formula, space group, system, functional, remark, result
tetragonal WTa2B2, P4/mbm, "(100)-oriented surface, 18.2 Å thick layer", WC, -, electronic DOS in a window of about ±0.2 eV centered on the Fermi energy 0.384 states/eV per atom
trigonal NiPt2Co3Si3, P3m1, "(11-20)-oriented surface, 5.7 Å thick layer", r²SCAN, -, electronic DOS in a window of about ±0.2 eV centered on the Fermi energy 0.340 states/eV per atom; near-E_F spin polarization -34.34 %; maximum site-projected spin moment 1.432 Bohr magnetons
CrB-type SrGe, -, -, HSE, -, electronic DOS in a window of about ±0.2 eV centered on the Fermi energy 0.249 states/eV per atom; mean carrier speed at the Fermi energy 4.951 10⁵ m/s
tetragonal Nb2TaO6, P4_2/mnm, "(001)-oriented surface, 8.7 Å thick layer", optB88-vdW, -, electronic DOS in a window of about ±0.2 eV centered on the Fermi energy 0.431 states/eV per atom
orthorhombic Ni2Sc3Mg2, Cmmm, -, GGA-PBEsol, -, electronic DOS in a window of about ±0.2 eV centered on the Fermi energy 0.845 states/eV per atom; near-E_F spin polarization 5.31 %; maximum site-projected spin moment 0.121 Bohr magnetons
tetragonal AlAu8, I4/mmm, "(101)-oriented surface, 14.4 Å thick layer", HSEsol, -, electronic DOS in a window of about ±0.2 eV centered on the Fermi energy 0.293 states/eV per atom
tetragonal Cd2Hg, I4/mmm, "(001)-oriented surface, 17.3 Å thick layer", LDA, doubtful, electronic DOS in a window of about ±0.2 eV centered on the Fermi energy 0.458 states/eV per atom
Ga2PdRu, -, "(110) film, thickness ≈ 9 Å", GGA-PBEsol, -, electronic DOS in a window of about ±0.2 eV centered on the Fermi energy 0.496 states/eV per atom
WRh2, I41/amd, "(001) surface, 11.5 Å film", BEEF-vdW, -, electronic DOS in a window of about ±0.2 eV centered on the Fermi energy 0.904 states/eV per atom
monoclinic NbZr5C6, C2/m, "(010)-oriented surface, 9.8 Å thick layer", HSE, -, electronic DOS in a window of about ±0.2 eV centered on the Fermi energy 0.233 states/eV per atom
rhombohedral V3ZrC4, R-3m, -, r²SCAN, -, electronic DOS in a window of about ±0.2 eV centered on the Fermi energy 0.479 states/eV per atom
La3Te2S, P-3m1, "(11-20) surface, 8.6 Å film", LDA, -, electronic DOS in a window of about ±0.2 eV centered on the Fermi energy 0.653 states/eV per atom
Co2GaAl, -, "(110) film, about 8 Å thick", GGA-PBEsol, -, electronic DOS in a window of about ±0.2 eV centered on the Fermi energy 0.792 states/eV per atom
tetragonal Cu8Ni, I4/mmm, "(001)-oriented surface, 5.3 Å thick layer", HSE, doubtful, electronic DOS in a window of about ±0.2 eV centered on the Fermi energy 0.276 states/eV per atom
tetragonal HfCoFeSi2, I-4m2, "(100)-oriented surface, 5.6 Å thick layer", r²SCAN, -, electronic DOS in a window of about ±0.2 eV centered on the Fermi energy 0.639 states/eV per atom
orthorhombic Zn2Ca2Sr, Cmmm, "(100)-oriented surface, 4.4 Å thick layer", GGA-PBEsol, -, electronic DOS in a window of about ±0.2 eV centered on the Fermi energy 0.894 states/eV per atom
hexagonal Pd2PtY3Mg3, P-62m, "(10-10)-oriented surface, 19.0 Å thick layer", HSE, -, electronic DOS in a window of about ±0.2 eV centered on the Fermi energy 0.630 states/eV per atom
Hg2Yb, -, "(11-20) film, thickness ≈ 10 Å, Mg substituted for the outermost Hg", GGA-PBEsol, doubtful, electronic DOS in a window of about ±0.2 eV centered on the Fermi energy 1.637 states/eV per atom
Ag2Cu7, Immm, "(110) surface, 6.3 Å film", GGA-PBEsol, doubtful, electronic DOS in a window of about ±0.2 eV centered on the Fermi energy 0.304 states/eV per atom
orthorhombic TaSi2C3, Cmc2_1, "(110)-oriented surface, 14.8 Å thick layer", HSE, -, electronic DOS in a window of about ±0.2 eV centered on the Fermi energy 0.249 states/eV per atom
Ti2MoCu, P4/mmm, "(110) surface, 4.5 Å film", GGA-PBEsol, -, electronic DOS in a window of about ±0.2 eV centered on the Fermi energy 0.931 states/eV per atom
trigonal Ni2HfAs2, P-3m1, "(11-20)-oriented surface, 5.9 Å thick layer", HSE, -, electronic DOS in a window of about ±0.2 eV centered on the Fermi energy 0.304 states/eV per atom
SnGaMg4, -, "(101) film, thickness ≈ 11 Å, indexed as {111} in the underlying cubic cell, Li substituted for the outermost Mg", r²SCAN, doubtful, electronic DOS in a window of about ±0.2 eV centered on the Fermi energy 0.489 states/eV per atom
trigonal V2CS2, P-3m1, "sheet, layer count 2", r2SCAN+D3(BJ), -, electronic DOS in a window of about ±0.2 eV centered on the Fermi energy 0.327 states/eV per atom